Computed values

Q: What does r2SCAN+rVV10 give for TiAlAs2 (P3m1)?
A: The theoretical density is 4.57 g/cc, the energy above the lowest-energy combination of other phases is 323 meV/atom, the cohesive energy (E_coh) is 4.22 eV atom⁻¹ and the electronic density of states at the Fermi level N(E_F) is 0.24 per eV per atom.

Q: What does r2SCAN+rVV10 give for Sr2PtI2 (P-3m1)?
A: The enthalpy of formation is -1.36 eV atom⁻¹.

Task: estimate the r2SCAN+U result for SrCoO2F (P2_1/m) (no spin).
Answer: enthalpy of formation -2.22 eV atom⁻¹

Task: estimate the r2SCAN+U result for CoAlO3 (R3c) (no spin).
Answer: enthalpy of formation -2.29 eV atom⁻¹

Q: What does r²SCAN give for a (120) slab of orthorhombic monostrontium ruthenate?
A: The E_surf is 1.47 J/m².

Task: estimate the GW (G0W0 from HSE06) result for Cs10MoAs14O3SI2 (P1) (start: HSE06).
Answer: computed E_gap 2.42 eV

Q: What does r2SCAN+rVV10 give for CmPS3 (P-1)?
A: The theoretical density is 5.04 g/cc, the energy above the lowest-energy combination of other phases is 86 meV/atom and the cohesive energy (E_coh) is 4.61 eV atom⁻¹.

Q: What does r2SCAN+rVV10 give for a (110) slab of CoO2H (cobalt(III) oxyhydroxide) (Pbcn) (no spin)?
A: The ionization energy is 4.70 eV.

Q: What does r2SCAN+U give for In2MoO5 (P1)?
A: The theoretical density is 6.75 g/cc and the energy above the lowest-energy combination of other phases is 72 meV/atom.

Q: What does r²SCAN give for Ga2IrO6 (P321)?
A: The incompressibility is 204 GPa.

Q: What does r2SCAN+rVV10 give for CuSn3As5 (P1) (no spin)?
A: The atomic volume is 25.8 A^3/atom.

Measurements on AlN (4H, P63mc) find a band gap of 5.9 eV (film, 298 K, approximate value, epitaxial layer on 4H-SiC, reflectance spectra).
Task: estimate the HSE result for 4H-aluminium nitride.
Answer: computed E_gap 5.31 eV